CdAs₂ [I4₁22] ((001) in-plane biaxial strain of -1%) was studied in PET-OMAD-S (machine-learned potential), where its elastic strain energy equals 0.748 meV atom⁻¹ and its average in-plane stress (σ_xx + σ_yy)/2 (tensile > 0) equals -0.484 GPa.
Within PBEsol, In₃GaTe₄ [I422] ((110) in-plane biaxial strain of +1.5%) is found to have an elastic strain energy of 2.607 meV atom⁻¹ and an average in-plane stress (σ_xx + σ_yy)/2 (tensile > 0) of 0.918 GPa.
GeSi₂O₆ [C2] (under uniaxial strain of +2% in the [100] direction) was studied in rigid-ion Morse (force field), where its elastic strain energy equals 0.986 meV atom⁻¹ and its uniaxial stress (+ tensile, − compressive) equals 1.175 GPa.
Hf₂TiS₃Se₃ [Cm] ((001) in-plane biaxial strain of +1.5%, no out-of-plane cell relaxation) was studied in rev-vdW-DF2, where its elastic strain energy equals 4.454 meV atom⁻¹ and its average in-plane stress (σ_xx + σ_yy)/2 (tensile > 0) equals 2.209 GPa.
MnP-type PtGe [Pnma] ((001) in-plane biaxial strain of +2.25%) was studied in PET-OMat-S (machine-learned potential), where its elastic strain energy equals 9.743 meV atom⁻¹ and its average in-plane stress (σ_xx + σ_yy)/2 (tensile > 0) equals 3.927 GPa.
Within PBEsol, Ga₃AlN₄ [P3m1] ((10-10) in-plane biaxial strain of +2.4%, no out-of-plane cell relaxation) is found to have an elastic strain energy of 17.39 meV atom⁻¹ and an average in-plane stress (σ_xx + σ_yy)/2 (tensile > 0) of 10.07 GPa.
Within PBEsol, In5Sn [R32] (-2% biaxial strain in the (0001) plane) (remark: doubtful) is found to have an elastic strain energy of 1.781 meV atom⁻¹.
Within PET-MAD-S 1.6 (machine-learned potential), Sn₃Ge₃N₈ [R3] ((0001) in-plane biaxial strain of -0.8%) is found to have an elastic strain energy of 1.602 meV atom⁻¹ and an average in-plane stress (σ_xx + σ_yy)/2 (tensile > 0) of -2.402 GPa.
Within r2SCAN+D3(BJ), In₇GaTe₄Se₄ [Pm] (under uniaxial strain of -2% in the [100] direction) is found to have an elastic strain energy of 2.272 meV atom⁻¹ and a uniaxial stress (+ tensile, − compressive) of -1.102 GPa.
RuRh [C2/m] ((100) in-plane biaxial strain of +1.6%, no out-of-plane cell relaxation) was studied in PET-MAD-S 1.6 (machine-learned potential), where its elastic strain energy equals 13.36 meV atom⁻¹ and its average in-plane stress (σ_xx + σ_yy)/2 (tensile > 0) equals 9.496 GPa.
Janus SnSSe [P3m1] ((0001) in-plane biaxial strain of +2.4%, no out-of-plane cell relaxation) was studied in SevenNet-0+D3(BJ) (machine-learned potential), where its elastic strain energy equals 10.41 meV atom⁻¹ and its average in-plane stress (σ_xx + σ_yy)/2 (tensile > 0) equals 2.815 GPa.
Ge₃Si [R-3m] ((0001) in-plane biaxial strain of +2%) was studied in rev-vdW-DF2, where its elastic strain energy equals 8.713 meV atom⁻¹ and its average in-plane stress (σ_xx + σ_yy)/2 (tensile > 0) equals 2.878 GPa.
Within PBE, InAlO₃ [Cc] (under uniaxial strain of +1.5% in the [010] direction) is found to have an elastic strain energy of 0.862 meV atom⁻¹ and a uniaxial stress (+ tensile, − compressive) of 1.294 GPa.
Within rigid-ion Morse (force field), MgZnGe2O6 [R3] (-1% biaxial strain in the (0001) plane) is found to have an elastic strain energy of 3.012 meV atom⁻¹ and an average in-plane stress (σ_xx + σ_yy)/2 (tensile > 0) of -4.965 GPa.
Within SevenNet-0 (machine-learned potential), Ca₂NBr [R-3m] ((0001) in-plane biaxial strain of +2.25%, no out-of-plane cell relaxation) is found to have an elastic strain energy of 8.846 meV atom⁻¹ and an average in-plane stress (σ_xx + σ_yy)/2 (tensile > 0) of 2.846 GPa.
Sc2InHf2N5 [R-3m] (+2% uniaxial strain along [11-20]) was studied in MACE-MPA-0 (machine-learned potential), where its elastic strain energy equals 4.832 meV atom⁻¹ and its uniaxial stress (+ tensile, − compressive) equals 5.652 GPa.
Within rigid-ion Morse (force field), ScAlO3 [R3c] (+0.8% biaxial strain in the (0001) plane) is found to have an elastic strain energy of 1.897 meV atom⁻¹ and an average in-plane stress (σ_xx + σ_yy)/2 (tensile > 0) of 3.760 GPa.
Sc2Ge2Te5 [P-3m1] (+2% biaxial strain in the (0001) plane) was studied in rev-vdW-DF2, where its elastic strain energy equals 5.887 meV atom⁻¹ and its average in-plane stress (σ_xx + σ_yy)/2 (tensile > 0) equals 1.596 GPa.
Al₂AsPO₈ [P222] ((100) in-plane biaxial strain of -1.6%) was studied in SevenNet-0+D3(BJ) (machine-learned potential), where its elastic strain energy equals 2.483 meV atom⁻¹ and its average in-plane stress (σ_xx + σ_yy)/2 (tensile > 0) equals -1.785 GPa.
SnWO₅ [Pm] ((001) in-plane biaxial strain of -1%) was studied in PET-OMat-S (machine-learned potential), where its elastic strain energy equals 3.200 meV atom⁻¹ and its average in-plane stress (σ_xx + σ_yy)/2 (tensile > 0) equals -3.650 GPa.
stishovite (SiO₂) (under uniaxial strain of -2.4% in the [110] direction) was studied in PBEsol, where its elastic strain energy equals 9.020 meV atom⁻¹ and its uniaxial stress (+ tensile, − compressive) equals -15.21 GPa.
A sheet of In2Te3 (+1% biaxial strain in its plane) was studied in PBEsol (remark: doubtful), where its elastic strain energy equals 1.330 meV atom⁻¹.
Within SevenNet-l3i5 (machine-learned potential), Ge3Si3N8 [C2] (+2% biaxial strain in the (010) plane) is found to have an elastic strain energy of 7.989 meV atom⁻¹ and an average in-plane stress (σ_xx + σ_yy)/2 (tensile > 0) of 6.027 GPa.
Within PET-OMat-S (machine-learned potential), Hf₂Nb₂CrN₅ [I4/mmm] ((001) in-plane biaxial strain of +2.4%, no out-of-plane cell relaxation) is found to have an elastic strain energy of 21.01 meV atom⁻¹ and an average in-plane stress (σ_xx + σ_yy)/2 (tensile > 0) of 12.09 GPa.